Q: What does MACE-MPA-0 (machine-learned potential) give for a neutral arsenic antisite on the antimony site (site 1 of 3) in Al8P3As2Sb3 (P3m1, no. 156) (48-atom supercell, elemental reference states)?
A: The E_f is -0.9 eV.

Task: estimate the PET-OMat-S (machine-learned potential) result for a neutral nickel antisite on the iron site in FeCoNi (P3m1, no. 156) (+1.5% biaxial (0001) strain, 27-atom supercell, elemental reference states).
Answer: E_f -0.2 eV

Q: What does DFT (PBEsol) give for a neutral interstitial fluorine atom in CdZnO2 (P3m1, no. 156) (36-atom supercell, elemental reference states)?
A: The E_f is -0.9 eV.

Task: estimate the DFT-LDA result for a neutral O interstitial in ZrTi4N5 (I4/m) (30-atom cell, from the pure elements) (remark: doubtful: it includes the strain energy of another functional's geometry).
Answer: E_f 0.6 eV

Q: What does PET-OMAD-S (machine-learned potential) give for a neutral nitrogen vacancy (site 7 of 8) in In4GaSc3N8 (P3m1, no. 156) (48-atom supercell, elemental reference states)?
A: The E_f is 3.8 eV.

Q: What does revPBE+D3 give for a neutral gallium vacancy (site 1 of 2) in InGa2N3 (P63mc, no. 186) (36-atom supercell, elemental reference states) (remark: doubtful: it includes the strain energy of another functional's geometry)?
A: The E_f is 7.3 eV.

Q: What does DFT (PBE) give for a neutral Y-on-Sc antisite (site 1 of 2) in YSc4N5 (Immm) (30-atom cell, from the pure elements)?
A: The E_f is 0.6 eV.

Q: What does vdW-DF give for a neutral phosphorus vacancy in SrIrP (P213, no. 198) (24-atom supercell, elemental reference states) (remark: doubtful: it includes the strain energy of another functional's geometry)?
A: The E_f is 3.2 eV.

Q: What does r²SCAN+D3(BJ) give for a neutral silicon antisite on the zinc site in chalcopyrite zinc silicon phosphide (I-42d, no. 122) (32-atom supercell, elemental reference states) (remark: doubtful: it includes the strain energy of another functional's geometry)?
A: The E_f is 2.4 eV.

Task: estimate the SevenNet-0 (machine-learned potential) result for a neutral Cd vacancy (site 5 of 6) in Cd3S2Se (Cm) (36-atom cell, from the pure elements).
Answer: E_f 3.0 eV

Task: estimate the MACE-MPA-0 (machine-learned potential) result for a neutral N vacancy (site 5 of 6) in YSc3Al2N6 (P3m1) (48-atom cell, from the pure elements).
Answer: E_f 3.5 eV

Q: What does DFT (PBE) give for a neutral Cd-on-Se antisite (site 1 of 2) in Cd5S3Se2 (Cm) (30-atom cell, from the pure elements)?
A: The E_f is 3.3 eV.

Q: What does SevenNet-l3i5+D3(BJ) (machine-learned potential) give for a neutral sulfur vacancy (site 2 of 8) in HfZrSn2S8 (P3m1, no. 156) (36-atom supercell, elemental reference states)?
A: The E_f is 1.6 eV.

Q: What does r2SCAN meta-GGA give for a neutral interstitial copper atom in Ga2PAs (Pm, no. 6) (24-atom supercell, elemental reference states)?
A: The E_f is 2.3 eV.

Task: estimate the DFT (PBEsol) result for a neutral strontium vacancy in Sr2TiTaO6 (P4/mmm, no. 123) (30-atom supercell, elemental reference states).
Answer: E_f 3.0 eV

Task: estimate the MACE-MPA-0+D3(BJ) (machine-learned potential) result for a neutral tellurium vacancy (site 1 of 2) in tellurium (Te) (C2, no. 5) (-2% biaxial (11-20) strain, 24-atom supercell, elemental reference states).
Answer: E_f 0.6 eV

Task: estimate the PET-OMat-S (machine-learned potential) result for a neutral lithium vacancy (next to 6 Li and 4 N) in Li16Nb2N8O (R-3, no. 148) (27-atom supercell, elemental reference states).
Answer: E_f 2.3 eV

Task: estimate the DFT-LDA result for a neutral tin antisite on the lead site in SnPb2SiGe4 (Amm2, no. 38) (32-atom supercell, elemental reference states) (remark: doubtful: it includes the strain energy of another functional's geometry).
Answer: E_f -0.2 eV

Q: What does SevenNet-l3i5 (machine-learned potential) give for a neutral oxygen vacancy (3-fold site) in M'-yttrium tantalate (P2/c, no. 13) (24-atom supercell, elemental reference states)?
A: The E_f is 6.9 eV.

Task: estimate the PET-MAD-S 1.6 (machine-learned potential) result for a neutral germanium antisite on the silicon site (site 4 of 7) in Sn2GeSi7 (Imm2, no. 44) (30-atom supercell, elemental reference states).
Answer: E_f 0.0 eV

Q: What does r²SCAN+SOC give for a neutral Ba vacancy (site 2 of 2) in RbKBa6 (P-6m2) (24-atom cell, from the pure elements) (remark: doubtful: it includes the strain energy of another functional's geometry)?
A: The E_f is 0.8 eV.

Q: What does DFT (PBE) give for a neutral Ti interstitial in Ba2TiNbO6 (P4/mmm) (30-atom cell, from the pure elements) (remark: doubtful)?
A: The E_f is 4.9 eV.

Q: What does r2SCAN meta-GGA give for a neutral platinum vacancy in PtPdTe2Se2 (Pm, no. 6) (24-atom supercell, elemental reference states) (remark: doubtful: it includes the strain energy of another functional's geometry)?
A: The E_f is 2.1 eV.

Task: estimate the DFT (PBE) result for a neutral selenium vacancy (3-fold site) in lacunar spinel GaTa4Se8 (26-atom supercell, elemental reference states) (remark: doubtful: it includes the strain energy of another functional's geometry).
Answer: E_f 3.0 eV